DFT results

When Sn3Ge3Si2 (P3m1) is calculated with DFT (PBE), the a is 4.228 Å, the c is 14.10 Å, the ρ_calc is 4.794 g/cm3 and the average nearest-neighbor distance ⟨dNN⟩ is 2.560 Å.
When HfO9Pb3Ti2 (Cmmm, orthorhombic) is calculated with MACE-MPA-0 (machine-learned potential), the cell volume per atom is 13.2 A^3/atom.
When HfMn2 (P63/mmc, hexagonal) is calculated with DFT (PBEsol), the D(E) averaged from about 0.4 eV below to about 0.4 eV above EF is 1.244 states/eV per atom.
When Al2As3GaIn3P3 (Cm, monoclinic) (uniaxial strain ε = -3% along [001]) is calculated with DFT (PBE), the directional harmonic mean hole mass ⟨1/mh*⟩⁻¹ is 0.176 m0, the E_strain is 6.611 meV atom⁻¹ and the applied uniaxial stress (σ > 0 for tension) is -2.803 GPa.
When ordered Ge0.5SiSn0.5C (P3m1, trigonal) (+1.5% biaxial strain parallel to (0001)) is calculated with DFT (PBEsol), the lattice strain perpendicular to the (0001) planes is -0.545 %.
When wurtzite gallium(III) nitride is calculated with DFT (PBE), the calculated Eg^dir is 1.957 eV. In the lab, GaN (P63mc) shows a band gap of 3.42 eV (direct).
We ran DFT (LDA) on NiAsSe (P213) and found that its D(E) averaged from about 0.4 eV below to about 0.4 eV above EF is 0.494 states/eV per atom.
We ran DFT (LDA) on γ-indium(II) selenide (remark: doubtful: the gap is so narrow that the bands may be crossed or inverted) and found that its calculated energy gap is 0.09 eV. In the lab, it shows a band gap of 1.26 eV (γ, single crystal, 300 K, direct).
When MgCdSe2 (P3m1) (on the lattice of MgZnSe2) is calculated with PET-OMat-S (machine-learned potential), the Hill shear modulus is 11.12 GPa, the Young's modulus E in the Hill approximation is 31.72 GPa, the elastic stiffness c11 is 87.34 GPa, the elastic stiffness c12 is 68.42 GPa, the elastic stiffness c13 is 59.45 GPa and the elastic stiffness c33 is 94.11 GPa.
When Fe2CoPt2Ir3 (Pmm2) is calculated with DFT (PBE), the D(E) averaged from about 0.2 eV below to about 0.2 eV above EF is 0.974 states/eV per atom, the spin polarization near EF is 14.35 % and the maximum local spin moment is 3.012 μB.
We ran DFT (PBEsol) on GeTe8W (P422, tetragonal) and found that its wavenumber of the lowest-lying optical phonon at the Brillouin zone centre (negative if imaginary) is -35.75 cm⁻¹.
We ran PBE+U on GdHgRbSe3 (Cmcm, orthorhombic) and found that its total magnetic moment per atom is 1.17 Bohr magnetons per atom.